First-principles data

RPBE//rev-vdW-DF2 gives the reaction cyclo[C(CC)CCCHCHCH]* → cyclo[C(C)CCCHCHCH]* + C* on Ru(10-15) an activation barrier relative to the adsorbed reactant of 1.52 eV.